| crystal | symmetry | case | method | remark | EA [eV] |
|---|---|---|---|---|---|
| (010) CdPbSnTe3 surface | Imm2 | 12.6-Å-thick slab | r²SCAN | - | 4.1 |
| (11-20) CuIO6Sr surface | P312 | 5.1-Å-thick slab | r²SCAN | - | 5.5 |
| (10-11) AlO3Sn surface | P-31m | 10.8-Å-thick slab | r²SCAN+D3(BJ)-ATM | - | 5.2 |
| (100) AuInTe2 surface | P2_1 | 6.8-Å-thick slab | HSE | - | 4.2 |
| β-Ge3N4 | P63/m | (10-10) surface, 13.9 Å film | r²SCAN | - | 5.6 |
| Br6HfLi2 | P-31m | isolated sheet, 1 layer thick | HSE06+D3 | - | 3.5 |
| K2Ag2GeSe4 | Fddd | (010) surface, 10.2 Å film | LDA | - | 4.0 |
| (11-20) lanthanum cobalt manganite surface | R-3 | 5.5-Å-thick slab | r²SCAN | - | 5.1 |
| nickel diselenide | P-3m1 | isolated sheet, 1 layer thick | HISS | doubtful: this k-mesh is coarse for a metal | 4.9 |
| Sr2ZnPAs | Cmc21 | (100) surface, 4.2 Å film | optB88-vdW | - | 2.8 |
| (010) AgCdInS3 surface | Cm | 6.1-Å-thick slab | GGA-PBEsol | - | 4.4 |
| Ag2GeS2Te | Imm2 | (100) surface, 8.3 Å film | SG4 | - | 4.1 |
| (001) KO6ScTi2 surface | C2/c | 8.8-Å-thick slab | HSE | - | 1.9 |
| (010) scandium vanadate surface | P2/c | 15.6-Å-thick slab | GGA-PBEsol | - | 5.6 |
| (110) Cl4OsSc4 surface | C2/c | 15.9-Å-thick slab | r²SCAN | - | 2.7 |
| (11-20) B2Ga3NP4 surface | R3m | 6.9-Å-thick slab | optPBE-vdW | - | 4.5 |